{"formula": "PtIn5", "sg": "P21/m", "case": "(100) surface, 12.5 Å film", "xc": "HSE", "remark": "doubtful: it includes the strain energy of another functional's geometry", "surface energy [J/m²]": 0.6}
{"formula": "RhPt2Pd8", "sg": "C2/m", "case": "(001) face, 17.7 Å thick film", "xc": "r²SCAN+SOC", "remark": "doubtful: it includes the strain energy of another functional's geometry", "surface energy [J/m²]": 2.0}
{"formula": "ordered Hf0.8Ti0.2N", "sg": "I4/m", "case": "(001) face, 8.9 Å thick film", "xc": "GGA-PBEsol", "surface energy [J/m²]": 1.7}
{"formula": "CoNiCu2", "sg": "P3m1", "case": "(11-20) face, 5.0 Å thick film", "xc": "r²SCAN", "surface energy [J/m²]": 2.2}
{"formula": "Ni3Fe", "sg": "R-3m", "case": "(11-20) face, 7.4 Å thick film", "xc": "EAM (force field)", "surface energy [J/m²]": 2.0}
{"formula": "Hf2Co3Ge", "sg": "P63/mmc", "case": "(10-10) face, 4.3 Å thick film", "xc": "HSE", "remark": "doubtful: it includes the strain energy of another functional's geometry", "surface energy [J/m²]": 2.5}
{"formula": "TiMo2SiC4", "sg": "P3m1", "case": "(11-20) surface, 5.0 Å film", "xc": "GGA-PBEsol", "surface energy [J/m²]": 2.1}
{"formula": "Ti4CoCu3", "sg": "I4mm", "case": "(100) face, 8.6 Å thick film", "xc": "LDA", "remark": "doubtful: it includes the strain energy of another functional's geometry", "surface energy [J/m²]": 2.0}
{"formula": "NbAu2", "sg": "I4/mmm", "case": "(001) face, 6.0 Å thick film", "xc": "r²SCAN", "surface energy [J/m²]": 1.2}
{"formula": "Sc4GaC2Sb", "sg": "P-6m2", "case": "(11-20) face, 6.6 Å thick film", "xc": "r²SCAN+SOC", "remark": "doubtful: it includes the strain energy of another functional's geometry", "surface energy [J/m²]": 1.3}
{"formula": "Cu4Si", "sg": "I4/m", "case": "(110) face, 7.9 Å thick film", "xc": "LDA", "surface energy [J/m²]": 2.5}
{"formula": "GaAl4N5", "sg": "I-4", "case": "(100) surface, 3.5 Å film", "xc": "rSCAN", "remark": "doubtful: it includes the strain energy of another functional's geometry", "surface energy [J/m²]": 3.7}
{"formula": "CaMn4Ge6", "sg": "I-42m", "case": "(001) surface, 13.1 Å film", "xc": "HSE", "remark": "doubtful: it includes the strain energy of another functional's geometry", "surface energy [J/m²]": 0.8}
{"formula": "NiNbO4", "sg": "C2/m", "case": "(100) face, 11.4 Å thick film", "xc": "optPBE-vdW", "remark": "doubtful: it includes the strain energy of another functional's geometry", "surface energy [J/m²]": 1.5}
{"formula": "ordered Mg0.75Zn0.25O", "sg": "Cm", "case": "(010) face, 4.9 Å thick film", "xc": "HSE", "surface energy [J/m²]": 1.4}
{"formula": "tungsten diboride", "sg": "R-3m", "case": "(10-11) face, 12.3 Å thick film", "xc": "GGA-PBEsol", "surface energy [J/m²]": 3.1}
{"formula": "CuCdGaS3", "sg": "Cm", "case": "(010) surface, 7.7 Å film", "xc": "WC", "remark": "doubtful: it includes the strain energy of another functional's geometry", "surface energy [J/m²]": 0.4}
{"formula": "SrO3", "sg": "Aea2", "case": "(100) face, 14.7 Å thick film", "xc": "HSE12", "remark": "doubtful: it includes the strain energy of another functional's geometry", "surface energy [J/m²]": 0.5}
{"formula": "Ir3CuAl4", "sg": "P4/mmm", "case": "(110) face, 10.5 Å thick film", "xc": "BEEF-vdW", "remark": "doubtful: it includes the strain energy of another functional's geometry", "surface energy [J/m²]": 1.7}
{"formula": "Rb2LiCrBr6", "sg": "P-3m1", "case": "(10-10) surface, 6.3 Å film", "xc": "LDA", "remark": "doubtful: it includes the strain energy of another functional's geometry", "surface energy [J/m²]": 0.2}
{"formula": "RuIr4Co3", "sg": "P4/mmm", "case": "(110) face, 3.7 Å thick film", "xc": "r²SCAN+SOC", "surface energy [J/m²]": 2.7}
{"formula": "Ca2CdBi2", "sg": "Cmc21", "case": "(100) face, 4.7 Å thick film", "xc": "GGA-PBEsol", "surface energy [J/m²]": 0.7}
{"formula": "FeIr2Pd", "sg": "R3m", "case": "(11-20) surface, 8.1 Å film", "xc": "HSE", "remark": "doubtful: it includes the strain energy of another functional's geometry", "surface energy [J/m²]": 2.1}
{"formula": "silver tetraiodocadmate", "sg": "I-42m", "case": "(101) face, 22.7 Å thick film", "xc": "r²SCAN", "surface energy [J/m²]": 0.1}
{"formula": "Nb2Al3", "sg": "C2/m", "case": "(100) face, 3.5 Å thick film", "xc": "LDA", "remark": "doubtful: it includes the strain energy of another functional's geometry", "surface energy [J/m²]": 2.2}
{"formula": "Pd2Ag7", "sg": "P-31m", "case": "(10-10) surface, 17.0 Å film", "xc": "r²SCAN+SOC", "remark": "doubtful: it includes the strain energy of another functional's geometry", "surface energy [J/m²]": 1.2}
{"formula": "ScPd5Ag2", "sg": "I4/mmm", "case": "(100) face, 4.0 Å thick film", "xc": "r²SCAN", "surface energy [J/m²]": 1.5}
{"formula": "ScZr2Zn6", "sg": "P6/mmm", "case": "(10-10) face, 6.4 Å thick film", "xc": "HSE", "remark": "doubtful: it includes the strain energy of another functional's geometry", "surface energy [J/m²]": 1.7}
{"formula": "In2Ga3P4As", "sg": "Cm", "case": "(010) surface, 4.0 Å film", "xc": "r²SCAN+SOC", "remark": "doubtful: it includes the strain energy of another functional's geometry", "surface energy [J/m²]": 0.6}
{"formula": "FeCo2Pt3Ni2", "sg": "P4mm", "case": "(110) face, 3.8 Å thick film", "xc": "SevenNet-0 (machine-learned potential)", "surface energy [J/m²]": 1.8}
{"formula": "matlockite-type cerium(III) oxychloride", "case": "(100) face, 4.0 Å thick film", "xc": "MS0", "surface energy [J/m²]": 0.4}
{"formula": "IrNi3CuAl5", "sg": "P4mm", "case": "(110) face, 4.1 Å thick film", "xc": "LDA", "remark": "doubtful: it includes the strain energy of another functional's geometry", "surface energy [J/m²]": 2.1}